Simulation summary

Task: estimate the r²SCAN result for CaRh2P2 (space group P3221).
Answer: elastic constant (C11) 187 GPa, elastic constant (C12) 104 GPa, elastic constant (C13) 94.4 GPa, elastic constant (C33) 216 GPa, elastic constant (C44) 65.6 GPa and elastic constant (C14) 1.8 GPa

Task: estimate the r2SCAN shifted to the HSE06 gap result for Cd1 Li2 S4 Si1 (space group I-4).
Answer: refractive index at long wavelengths 2.11, electronic permittivity 4.45, refractive index at 589 nm 2.18, birefringence at long wavelengths 0.014, birefringence at 589 nm 0.019 and Abbe number 22

Q: What does r²SCAN give for Ni1 Rb1 S3 V1 (space group P2_1/m)?
A: The states at the Fermi level per eV per atom of its element (Ni 3d) is 1.20, the states at the Fermi level per eV per atom of its element (V 3d) is 1.04 and the states at the Fermi level per eV per atom of its element (S 3p) is 0.36.

Task: estimate the r²SCAN result for Ni6 Ta1 Zr1 (space group P-6m2).
Answer: states at the Fermi level 0.41 per eV per atom

Q: What does r²SCAN give for Au1 Ba1 Pd1 Sn2 (space group P4/nmm)?
A: The plasma frequency is 4.29 eV, the rms Fermi velocity is 6.09 ×10⁵ m/s, the resistivity times mean free path is 17.8 ×10⁻¹⁶ Ω m², the lowest plasma frequency is 2.46 eV, the highest plasma frequency is 4.96 eV and the resistivity times mean free path along best axis is 13.2 ×10⁻¹⁶ Ω m².

Task: estimate the r2SCAN+U result for O4 Ti1 V1 (space group Pm).
Answer: bulk over shear modulus 2.80, longitudinal sound speed 8.03 km/s, transverse sound speed 3.95 km/s, mean sound speed 4.44 km/s, Debye temperature 589 K and minimum lattice thermal conductivity 1.8 W/(m K)

Task: estimate the r²SCAN result for Ba2Cu2Al3 (space group C2/m).
Answer: unscreened plasma energy of free electrons 3.82 eV, least unscreened plasma energy over polarisations 3.46 eV, lowest plasmon 10.54 eV, sunlight absorbed by an opaque piece 43 %, daylight through a 10 nm film 25 % and width of hyperbolic range 0.00 eV

Q: What does r²SCAN give for Au2 Pt1 Sn6 (space group P-31m)?
A: The reflectance (450 nm) is 70 %, the reflectance (550 nm) is 70 %, the reflectance (633 nm) is 68 % and the reflectance (650 nm) is 68 %.

Q: What does r²SCAN give for Eu1 O3 Se1 (space group Pnma)?
A: The field gradient Vzz (Eu) is -9.24 ×10²¹ V/m², the field gradient's asymmetry (Eu) is 0.26, the quadrupole coupling size (Eu) is 202 MHz, the highest NQR line (Eu) is 59.8 MHz, the field gradient Vzz (Se) is -33.1 ×10²¹ V/m² and the field gradient's asymmetry (Se) is 0.04.

Task: estimate the r2SCAN+U result for Co1 Cs1 O8 Se2 (space group P-1).
Answer: effective density of valence states at 300 K 4.5e+20 per cm³, distance to the next valence band of its spin 0.00 eV and distance to the valence top of the other spin 0.02 eV

Task: estimate the r2SCAN+U+rVV10 result for ordered Hf0.5Ti0.5Cl3 (space group P-31c).
Answer: electron density of states mass 8.3 m_e, effective density of conduction states at 300 K 6e+20 per cm³, distance to the next conduction band of its spin 0.00 eV, hole mass 24 m_e, hole density of states mass 18 m_e and effective density of valence states at 300 K 1.9e+21 per cm³

Task: estimate the r²SCAN result for Cr1 V3 W1 (space group C2/m).
Answer: unscreened plasma energy of free electrons 6.20 eV, least unscreened plasma energy over polarisations 5.43 eV, lowest plasmon 11.74 eV, sunlight absorbed by an opaque piece 36 %, daylight through a 10 nm film 16 % and width of hyperbolic range 0.00 eV